Calculations on a neutral vanadium-site vacancy (v_V) in titanium vanadium tungsten carbide (Ti3VWC5) [R3m, No. 160] (supercell size: 40 atoms) with SCAN+rVV10 yield an average DOS within approximately ±0.4 eV of the Fermi level of 0.267 states/eV per atom.
Calculations on gallium replacing aluminum (Ga_Al) in intermetallic Ag2CuAl [P4mm, No. 99] (site fraction 1/8) with DFT-PBEsol yield an average DOS within approximately ±0.4 eV of the Fermi level of 0.251 states/eV per atom.
Calculations on molybdenum replacing tungsten (Mo_W) in zirconium tungsten cobalt silicide (ZrWCoSi2) [I-4m2, No. 119] (site fraction 1/5) with DFT-PBEsol yield an average DOS within approximately ±0.4 eV of the Fermi level of 0.883 states/eV per atom, a spin polarization near the Fermi level of -17.99 %, a net spin magnetic moment per cell of 5.573 μB and a highest spin moment of any atom of 0.862 μB.
With DFT-PBEsol, we obtain for sodium titanium aluminum nitride (NaTi15Al8N8) [P3m1, No. 156] an average DOS within approximately ±0.4 eV of the Fermi level of 0.434 states/eV per atom.
Calculations on Sc2CS [P6_3/mmc, No. 194] with DFT (r2SCAN) yield an average DOS within approximately ±0.4 eV of the Fermi level of 0.049 states/eV per atom.
Calculations on Mn substituting for Ni (site 1 of 4) in Fe4Pt3Ni7 [P4/mmm] (7.14% Mn) with DFT (r2SCAN) yield an average DOS within approximately ±0.4 eV of the Fermi level of 0.808 states/eV per atom, a spin polarization near the Fermi level of -54.46 %, a net spin magnetic moment per cell of 38.74 μB and a highest spin moment of any atom of 3.776 μB.
With DFT-PBEsol, we obtain for a neutral zinc-on-zirconium antisite defect (Zn_Zr) in intermetallic Hf3Zr3ZnBi2 [P31m, No. 157] (supercell size: 27 atoms) an average DOS within approximately ±0.4 eV of the Fermi level of 0.664 states/eV per atom.
Calculations on iridium replacing cobalt (Ir_Co) in intermetallic VCo3 [Pm-3m, No. 221] (site fraction 1/24) with HLE17 yield an average DOS within approximately ±0.4 eV of the Fermi level of 1.025 states/eV per atom.
Calculations on ScPtAu [I4mm] with LDA+SOC yield an average DOS within approximately ±0.4 eV of the Fermi level of 0.499 states/eV per atom.
With LDA (VWN), we obtain for intermetallic Rh4CuAl3 [R-3m, No. 166] an average DOS within approximately ±0.4 eV of the Fermi level of 0.380 states/eV per atom.
Calculations on titanium germanide (Ti2Ge) [I4/mmm, No. 139] with OFR2 yield an average DOS within approximately ±0.4 eV of the Fermi level of 0.981 states/eV per atom.
With DFT (r2SCAN), we obtain for a neutral Lu vacancy (17-fold site) in Lu5Si3O [Fmmm] (36-atom cell) an average DOS within approximately ±0.4 eV of the Fermi level of 0.419 states/eV per atom.
Calculations on selenium replacing tellurium (Se_Te) (site 4 of 4) in tantalum vanadium telluride (TaV3Te8) [P-6m2, No. 187] (site fraction 1/24) with HSE06+D3(BJ) yield an average DOS within approximately ±0.4 eV of the Fermi level of 0.288 states/eV per atom, a spin polarization near the Fermi level of 18.32 %, a net spin magnetic moment per cell of 12.94 μB and a highest spin moment of any atom of 1.624 μB.
Calculations on nitrogen replacing carbon (N_C) (site 1 of 4) in SnSi5C4Ge2 [Pmm2, No. 25] (site fraction 1/16) with DFT (r2SCAN) yield an average DOS within approximately ±0.4 eV of the Fermi level of 0.130 states/eV per atom.
With DFT-PBEsol, we obtain for a neutral aluminum-on-nickel antisite defect (Al_Ni) in intermetallic Ni3Al [P6_3/mmc, No. 194] (supercell size: 24 atoms) an average DOS within approximately ±0.4 eV of the Fermi level of 0.855 states/eV per atom and a highest spin moment of any atom of 0.000 μB.
With DFT (r2SCAN), we obtain for intermetallic MnFeAl2 [Cmcm, No. 63] an average DOS within approximately ±0.4 eV of the Fermi level of 0.643 states/eV per atom, a spin polarization near the Fermi level of -40.61 % and a highest spin moment of any atom of 3.235 μB.
Calculations on zinc replacing nickel (Zn_Ni) (next to 4 Al and 8 Ni) in intermetallic Ni5Al3 [Cmmm, No. 65] (site fraction 1/20) with DFT-PBEsol yield an average DOS within approximately ±0.4 eV of the Fermi level of 0.480 states/eV per atom.
With HSEsol, we obtain for sulfur replacing phosphorus (S_P) in tantalum rhodium phosphide (TaRhP) [Pnma, No. 62] (site fraction 1/8) an average DOS within approximately ±0.4 eV of the Fermi level of 0.380 states/eV per atom.
With LAK, we obtain for germanium replacing aluminum (Ge_Al) (9-fold site) in intermetallic Ti6Rh7Al16 [Fm-3m, No. 225] (site fraction 1/16) an average DOS within approximately ±0.4 eV of the Fermi level of 0.459 states/eV per atom.
With optB88-vdW, we obtain for selenium replacing tellurium (Se_Te) (4-fold site) in iridium telluride (Ir3Te8) [R-3, No. 148] (site fraction 1/32) an average DOS within approximately ±0.4 eV of the Fermi level of 0.318 states/eV per atom.
With DFT (r2SCAN), we obtain for MnAg2GeTe4 [I-42m, No. 121] an average DOS within approximately ±0.4 eV of the Fermi level of 0.136 states/eV per atom, a spin polarization near the Fermi level of 4.02 % and a highest spin moment of any atom of 4.510 μB.
With hybrid DFT (HSE06), we obtain for a neutral gold-on-bismuth antisite defect (Au_Bi) in gold silver bismuth selenide (AuAgBiSe3) [P2_1/m, No. 11] (supercell size: 24 atoms) an average DOS within approximately ±0.4 eV of the Fermi level of 0.382 states/eV per atom.
With vdW-DF2, we obtain for Re substituting for Mn in MnAl12 [Im-3] (1 in 4) an average DOS within approximately ±0.4 eV of the Fermi level of 0.331 states/eV per atom.
Calculations on a neutral In vacancy in InBPAs [Pmm2] (32-atom cell) with HSE12s yield an average DOS within approximately ±0.4 eV of the Fermi level of 0.130 states/eV per atom.
Calculations on a neutral chromium-site vacancy (V_Cr) in intermetallic HfMoCr4 [F-43m, No. 216] (supercell size: 24 atoms) with DFT (r2SCAN) yield an average DOS within approximately ±0.4 eV of the Fermi level of 0.862 states/eV per atom.
With DFT (r2SCAN), we obtain for Zr2CuS4 [I41/amd] an average DOS within approximately ±0.4 eV of the Fermi level of 0.377 states/eV per atom.
Calculations on Pt2Zr2SSe7 [P3m1, No. 156] with r2SCAN+D3(BJ) yield an average DOS within approximately ±0.4 eV of the Fermi level of 0.140 states/eV per atom.
Calculations on bismuth replacing selenium (Bi_Se) (site 2 of 3) in a sheet of nickel tantalum selenide (NiTa2Se6) (site fraction 1/18) with r2SCAN+SOC yield an average DOS within approximately ±0.4 eV of the Fermi level of 0.234 states/eV per atom.
Calculations on hafnium vanadium tin sulfide (HfV2SnS8) [Pm, No. 6] with rVV10 yield an average DOS within approximately ±0.4 eV of the Fermi level of 0.468 states/eV per atom, a spin polarization near the Fermi level of 55.02 % and a highest spin moment of any atom of 1.012 μB.
Calculations on silicon replacing gallium (Si_Ga) in intermetallic Ti3Zn2Ga [C2/m, No. 12] (site fraction 1/6) with hybrid DFT (HSE06) yield an average DOS within approximately ±0.4 eV of the Fermi level of 0.625 states/eV per atom.
With MS0, we obtain for intermetallic Y4Ag [I4/m, No. 87] an average DOS within approximately ±0.4 eV of the Fermi level of 1.272 states/eV per atom.
With vdW-DF2, we obtain for ordered PdAl0.9375Ga0.0625 [Fm-3m, No. 225] an average DOS within approximately ±0.4 eV of the Fermi level of 0.335 states/eV per atom.